[mBEEF] 4Hb-tantalum(IV) sulfide (P63/mmc): average DOS within approximately ±0.4 eV of the Fermi level = 0.515 states/eV per atom
[DFT-LDA] Cs4RbAuO2Se (P4/mmm) (remark: doubtful: it includes the strain energy of another functional's geometry): ΔHf = -1.18 eV per atom